First-principles data

With HSE06, we obtain for interstitial copper (Cu_i) in zinc-blende InP (charge state +1) (remark: rough, as it relaxed to another structure than r2SCAN's; that move may be an artifact of one k-point) a nearest-neighbor Cu–P distance of 2.52 Å, a radial force constant of the shortest Cu–P pair of 0.8 eV/Å², an interatomic distance r between Cu and its 2nd–4th closest P atoms of 2.54 Å, a radial force constant kr between Cu and each of the 2nd to 4th closest neighbouring P atoms of 0.7 eV/Å², a nearest-neighbor Cu–In distance (3 In atoms) of 3.03 Å and a stretching force constant between copper and each of its 3 nearest indium atoms of 0.9 eV/Å². Calculations on interstitial Cu in zinc-blende GaP (F-43m) (charge +1) with r2SCAN yield a nearest-neighbor Cu–P distance (4 P atoms) of 2.40 Å, a stretching force constant between copper and each of its 4 nearest phosphorus atoms of 2.3 eV/Å², a nearest-neighbor Cu–Ga distance (6 Ga atoms) of 2.80 Å and a stretching force constant between copper and each of its 6 nearest gallium atoms of 1.0 eV/Å².